[r2SCAN+rVV10 shifted to the HSE06 gap] C₂₀H₃₀MnN₁₆O₄S₂ (P1̄): index of refraction at 589 nm almost perpendicular to the ab-plane = 1.59, index of refraction at 8° to the b-axis for a wavelength of 589 nm = 1.63, real part of the refractive index at 589 nm with the electric field 28° off the a axis = 1.80
[r2SCAN shifted to the HSE06 gap] CaReF₆ (R3̄): real part of the refractive index at 589 nm with the electric field perpendicular to c = 1.48, index of refraction along c at a wavelength of 589 nm = 1.49
[r2SCAN+U shifted to the HSE06 gap] FeV₃(PO₄)₆ (R3): real part of the refractive index at 589 nm with the electric field perpendicular to c = 2.49, index of refraction along c at a wavelength of 589 nm = 2.43
[r2SCAN shifted to the HSE06 gap] Cu2InBSe4 (I-4): real part of the refractive index at 589 nm with the electric field perpendicular to c = 3.24, index of refraction along c at a wavelength of 589 nm = 3.29
[r2SCAN+rVV10 shifted to the HSE06 gap] Sr₄BiPI₂ (P2/m): refractive index n along [010] at λ = 589 nm = 2.74, index of refraction at 589 nm for light polarized perpendicular to the ab-plane = 2.80, index of refraction along a at a wavelength of 589 nm = 3.02
[r2SCAN+rVV10 shifted to the HSE06 gap] Sc(OH)2Cl (P21/m): real part of the refractive index at 589 nm with the electric field 25° off the a axis = 1.85, refractive index n along [010] at λ = 589 nm = 1.95, principal refractive index at 589 nm (axis inclined 12° to c) = 1.97
[r2SCAN+rVV10 shifted to the HSE06 gap] KHgRuBr₆ (P312): real part of the refractive index at 589 nm with the electric field perpendicular to c = 2.29, index of refraction along c at a wavelength of 589 nm = 2.05
[r2SCAN+rVV10 shifted to the HSE06 gap] YIn₄Br₇ (C2/m): principal refractive index at 589 nm (axis inclined 30° to c) = 2.30, refractive index n along [010] at λ = 589 nm = 2.37, real part of the refractive index at 589 nm with the electric field 46° off the a axis = 2.52
[r2SCAN+rVV10 shifted to the HSE06 gap] Cs₄CuAuAs₂ (C2/m): refractive index n along [010] at λ = 589 nm = 2.59, n(589 nm) nearly ⊥ bc = 3.15, principal refractive index at 589 nm (axis inclined 9° to c) = 3.66
[r2SCAN+rVV10 shifted to the HSE06 gap] C₅H₇BrO₂Pd (P1̄): real part of the refractive index at 589 nm with the electric field 39° off the a axis = 1.74, index of refraction at 42° to the b-axis for a wavelength of 589 nm = 1.93, principal refractive index at 589 nm (axis inclined 23° to c) = 2.02
[r2SCAN shifted to the HSE06 gap+SOC] Cs2Pb2TeSe2 (C2/m): principal refractive index at 589 nm (axis inclined 22° to c) = 2.54, refractive index n along [010] at λ = 589 nm = 3.02, real part of the refractive index at 589 nm with the electric field 50° off the a axis = 3.57
[r2SCAN shifted to the HSE06 gap] Cu2S (R-3m): real part of the refractive index at 589 nm with the electric field perpendicular to c = 3.27, index of refraction along c at a wavelength of 589 nm = 3.79